Calculated properties

At the r2SCAN + T-matrix and Boltzmann transport level, As replacing B in c-BP (net charge +2 per defect, number density 1 x 10^20/cm^3, scattering by free charge carriers excluded) (remark: this method missed its lab check on dopants that give free carriers) shows a mean phonon-defect scattering rate from the force-constant change alone (1.5 THz) of 0.011 ns⁻¹, a mean phonon-defect scattering rate from the force-constant change alone (2 THz) of 0.035 ns⁻¹, a mean phonon-defect scattering rate from the force-constant change alone (3 THz) of 0.20 ns⁻¹, a mean phonon-defect scattering rate from the force-constant change alone (4 THz) of 0.79 ns⁻¹, a mean phonon-defect scattering rate from the force-constant change alone (6 THz) of 8.9 ns⁻¹ and a mean phonon-defect scattering rate from the force-constant change alone (8 THz) of 58 ns⁻¹. At the harmonic transition-state theory on RPBE//rev-vdW-DF2 level, the reaction NH3* → NH2* + H* on N/Ti-terminated TiN(100) shows a log10 of the forward rate constant in s⁻¹ (200 °C) of 1.9, a log10 of the forward rate constant in s⁻¹ (300 °C) of 3.7, a log10 of the forward rate constant in s⁻¹ (400 °C) of 4.9, a log10 of the backward rate constant in s⁻¹ (300 °C, per site at unit coverages) of 8.1 and a log10 of the reaction probability per collision from the gas (300 °C) of -9.0. At the r2SCAN level, an O atom (bonded to 2 Ga and 1 Zn; 3.76 Å from the defect) at an O vacancy (charge 0; the missing O was bonded to 1 Ga and 3 Zn; nearest metals Zn at 1.7 Å, Ga at 1.8 Å, Zn at 2.2 Å, Zn at 3.3 Å and Zn at 3.5 Å) in amorphous InGaZnO4 with a low mass density of 5.53 g cm⁻³ (remark: not checked against measurements; a learned potential made the glass; with the core hole its sign may differ) shows an initial-state O 1s binding-energy shift (relative to its element's mean in the defect-free film) of 0.26 eV and an initial-state O 1s binding-energy shift (relative to the same atom without the defect) of -0.05 eV. At the r2SCAN+rVV10 level, an isolated slab of 6 cation layers cleaved from bulk α-Al2O3 (corundum, R-3c) along the (11-20) plane (hkl in the 4.8 × 4.8 × 13.0 Å cell setting, NH-for-O substitution at 2 per 36 Å² on each face) (remark: not checked against measurements) shows a mean bond length of N bound to 4 cations (at the surface) of 1.91 Å, a mean Bader charge of N bound to 4 cations (at the surface) of -2.34 e, a mean bond length of NH2 bound to 2 cations (at the surface) of 1.97 Å, a mean Bader charge of NH2 bound to 2 cations (at the surface) of -0.81 e, a mean bond length of O bound to 3 cations (at the surface) of 1.86 Å and a mean Bader charge of O bound to 3 cations (at the surface) of -1.66 e. At the r2SCAN level, an extra Mg atom in OSG (SiCOH) in which one quarter of the bridges are CH2 (charge state q = 0, arithmetic mean over cells) (remark: the glass is a bond-switching model; charge or spin leaves the guest in some cells) shows a Bader charge of Mg (at the transition state of migration) of 1.69 e, a net spin moment (at the transition state of migration) of 0 μB, a distance from Mg to its nearest atom (at the transition state of migration) of 1.68 Å and a strain energy of the glass (at the transition state of migration) of 6.12 eV. At the optB88-vdW//r2SCAN+rVV10 level, the reaction [C7H5O2]* + MoO2Cl2 → Cl* + [C7H5O2]MoO2Cl at a full inhibitor layer of benzoic acid (bound by PhCOOH + NH2* → C7H5O2* + NH3; 4.3 per nm²), less one molecule per cell, on a-Si3N4 slab terminated by NH2 (4.3 nm⁻²) and NH (4.3 nm⁻²) (1.16 nm² surface unit cell) (remark: not checked against measurements; from a constrained structure, not a true saddle; its edge-sharing tetrahedra may be unusually reactive; one patch of a glass that a learned potential made; the slab has a lower form; the true top may be higher) shows a transition-state energy (relative to the separated reactants) of 0.77 eV and an activation barrier (from the adsorbed state) of 1.54 eV. At the scalar-relativistic CCSD(T) level, a free pair of neutral selenium and zirconium atoms (b = 0 trajectory on the lowest electronic state found, as a function of relative translational energy) (remark: not checked against measurements; less sure, as one determinant describes the pair poorly) shows a distance of closest approach (at 100 eV) of 1.128 Å. At the r2SCAN ΔSCF on r2SCAN+rVV10 geometries level, a Si atom (in ClH2Si; bonded to 2 H and Cl, and to 3 Cu of the surface) of the adsorbed product of the step SiH2Cl2 → SiH2Cl* + Cl* on pristine Cu(111) (coverage = 1.14/nm2) (remark: its lab check passed, but had no case like this; the product may have lower forms) shows a core-level Si 2p3/2 binding energy (from the Fermi level, calibrated to one measured line) of 100.26 eV. According to ωB97X-D3(BJ), gaseous SiFCl⁻ (doublet, anion of: chlorofluorosilylene) has a Hirshfeld charge on the Si atom of -0.31 e, a Hirshfeld charge on the F atom of -0.30 e, a Hirshfeld charge on the Cl atom of -0.39 e, a Hirshfeld spin population on the Si atom of 0.86, a Hirshfeld spin population on the F atom of 0.06 and a Hirshfeld spin population on the Cl atom of 0.08. According to RPBE on PBEsol geometries, Ga_Mo at the 1/2⟨111⟩ screw dislocation in Mo [Im-3m] (Burgers vector b = 1/2⟨111⟩, ξ = ⟨111⟩, linear defect density of 1 per 8.1 Å) (remark: the same calculation in r2SCAN missed its lab check in other metals) has a binding energy to the dislocation (positive if they attract) of 0.54 eV. According to HSE06 ΔSCF on r2SCAN+rVV10 geometries, a C atom (in C4H10Al; bonded to 3 H and C; 2.7 Å above the adsorbate-free surface's top heavy atom) of the adsorbed product of the step O-H* + AlEt3 → O-AlEt2* + C2H6 on α-cristobalite SiO2(101) surface with 4.9 single silanol groups per nm² (coverage = 0.61/nm2) (remark: not checked against measurements; the product may have lower forms) has a core-level C 1s binding-energy shift (relative to C bonded to 3 H and C in gaseous AlEt3) of -0.43 eV. According to r2SCAN+rVV10 with PBEsol's Born charges and ε∞, anatase TiO2:Y (4 Y replacing Ti, 2 O vacancies, 8-formula-unit cell) (lowest-energy configuration found, relaxed to zero stress, space group C2/c, parent anatase axes with a ≤ b, single domain at 0 K and constant strain) (remark: this method missed its lab check; the anatase cell is probably only metastable; the anatase cell is partly reconstructed) has a mean static permittivity of 13.1, a static permittivity along a of 11.0, a static permittivity along b of 15.7 and a static permittivity along c of 12.6. According to r2SCAN+rVV10, the etch step (*Si)2(*SiH)Si(NH2) + HF(g) + H2O(g) → (*Si)(*SiH)SiF(NH2) + *SiH + H2O(g) (HF breaking the Si-Si back bond, with H2O as the proton's relay) on Si(100)-(2×1), with one NH2 and one H on each dimer, and every NH2 on the same side of the row (1.18 nm² cell) has a lower bound on the transition state's imaginary frequency of 913 cm-1. At the PBEsol ΔSCF on r2SCAN+rVV10 geometries level, a C atom (bonded to 3 H and O) of intact adsorbed SiMe3(OMe) on pristine Ru(0001) (coverage = 0.99/nm2) (remark: its lab check passed, but had no case like this) shows a core-level C 1s binding energy (from the Fermi level, calibrated to one measured line) of 285.94 eV. At the r2SCAN+rVV10 level, a surface Zn atom (bonded to 4 O; 1.3 Å below the adsorbate-free surface's top heavy atom; one of 2 alike) beside intact adsorbed MeOH on hydroxylated (0001) surface of wurtzite ZnO with 5.6 bridging OH groups per nm² (coverage = 0.92/nm2) (remark: the slab has an unscreened polarization field; a bond of the surface opens) shows a shortest bond length Zn-O of 1.95 Å and a longest bond length Zn-O of 2.04 Å. According to optB86b-vdW, a MoSe2/WSe2/MoSe2 van der Waals heterostructure with the bottom-to-top stacking sequence AbA/BcB/CbC (stacking written from the bottom layer up, anion sites capitalized, lattice mismatch fully accommodated by strain) (remark: not checked against measurements) has a lattice constant of 3.293 Å, an interlayer binding energy (per interface) of 25.01 meV/Å², an electrostatic potential step (vacuum above minus below) of -50.6 mV and an out-of-plane 2D polarization (positive upward) of -0.448 pC/m. According to HSE06, a Si dangling bond (backed by two O and one Si) with B in place of the Si near the interface of SiO2 on Si0.75Ge0.25(110) strained to Si (depth in a-SiO2 = 1.4 Å, relative to interface 1) (remark: one site in one model; not checked against measurements) has a passivation reaction energy (negative if exothermic) exchanging atoms with α-rhombohedral B and Si (Fermi level at mid-gap of Si0.75Ge0.25) of -1.06 eV. At the r2SCAN-D4//ωB97X-D3(BJ) level, gaseous SeCl(OMe) (name: chloro(methoxo)selenium) (remark: not checked against measurements) shows a vertical ionization energy of 8.79 eV, an adiabatic ionization energy of 8.50 eV, a vertical electron affinity of 0.23 eV, an adiabatic electron affinity of 1.83 eV and an anion vertical detachment energy of 3.21 eV. At the ωB97M-V/SMD//B3LYP-D4 level, the first transition state in the aqueous cleavage of the Si-H bond of Si(OH)F2-H by HF (3 further explicit waters, etchant at 1 mol/L, associative path; at this point: Si-F forms and H transfer) shows a Si-H Wiberg bond order (bond to the leaving group) of 0.85, an intrinsic atomic orbital charge on the central Si of 1.77 e, an intrinsic atomic orbital charge on the leaving H of -0.21 e and a Si-F Wiberg bond order (forming bond) of 0.17. According to PBE0-D3(BJ)//ωB97X-D3(BJ), the gas-phase ion-pair formation e⁻ + BrF3 → BrF2⁺ + F⁻ + e⁻ (remark: not checked against measurements) has a thermochemical threshold energy at 0 K of 9.67 eV. At the PBEsol ΔSCF on r2SCAN+rVV10 geometries level, a Cl atom (bonded to S, and to Ni of the surface; one of 2 alike) of intact adsorbed SOCl2 on pristine NiSi(010) in the Pnma setting with b as the smallest lattice parameter (coverage = 0.89/nm2) (remark: not checked against measurements; the thin slab distorts; the surface is metastable, as it has a lower form; at best metastable, as a reacted form is lower) shows a core-level Cl 2p3/2 binding-energy shift (relative to Cl bonded to S in gaseous SOCl2, after adding the adsorbate-free surface's work function) of -3.50 eV. According to LAK + Landauer transport, the C54 TiSi2(001) / 3.4 O atoms per nm² / C54 TiSi2(001) junction (listed from the bottom up, close-packed rows parallel, with a the shortest axis and c the longest) (remark: the same calculation in r2SCAN missed its lab check on sharp joins of pure metals; an idealized interface) has a specific resistance of 1.19 fΩ m², a mean electron reflection probability of 39.3 % and a Landauer conductance per area of 0.3293 ×10¹⁵ S/m². At the ωB97M-V/SMD//B3LYP-D4 with 12 explicit outer waters plus a DLPNO-CCSD(T) correction found without them level, the substitution step from [Ge(OH)5]⁻ to [Ge(C2O4)(OH)3(H2O)]⁻ in water (C2H2O4 consumed, H2O released) (ligand, in any protonation state: oxalate) (remark: not checked against measurements, and ωB97M-V/SMD's mean absolute error on binding constants is 1.8 log units) shows a log10 of the equilibrium constant at 25 °C of 10.0. At the r2SCAN+rVV10 level, the reaction Si-C + NH3 → Si-NH2 + H-C of one molecule with one Si-C bond in amorphous hydrogenated silicon carbonitride (a-SiCN:H) containing 21 at.% hydrogen (Si46N32C26H28 model) (at one 1.92 Å bond picked for a low transition state, with the attacked Si bonded to 1 H, 1 N and 2 C, and the leaving C to 1 H and 3 Si at angles of 97°, 112° and 133° to the bond) (remark: this method missed its lab check on reaction energies; the glass is a bond-switching model; this glass's gap and easiest reactions may be those of defects) shows a reaction energy (from the free gas and the empty glass, negative if favourable) of -0.48 eV.